DFT results

crystal	system	theory	remark	result
OH-terminated amorphous SiO$_2$ (4.1 OH nm⁻²)	reaction O-H* + Ru(acac)3 → O-Ru(acac)2* + Hacac (Ru(acac)3 = tris(acetylacetonato)ruthenium) at a full inhibitor layer of (dimethylamino)trimethylsilane (bound by SiMe3(NMe2) + H* → SiC3H9* + C2H7N; 2.8 per nm²), 1.45 nm² cell	rev-vdW-DF2//r2SCAN+rVV10	not checked against measurements; crowded by its periodic images; from a constrained structure, not a true saddle; one patch of a glass that a learned potential made; the slab has a lower form	activation barrier relative to the adsorbed state 4.06 eV
otherwise H-covered Si(110)	reaction SiH3CH3(g) → SiH3* + CH3* (dissociative adsorption) at two bonded surface atoms (bare Si and bare Si), 1.25 nm² cell	HSE06-D3(BJ)//r2SCAN+rVV10 with a CCSD(T) cluster correction	r2SCAN+rVV10 missed its lab check on barriers	E$_a$ from the adsorbed state 1.42 eV; transition state energy with respect to the isolated reactants 0.94 eV; E$_a$,rev 3.32 eV; overall reaction barrier, maximum energy rise from any state to a subsequent state 1.42 eV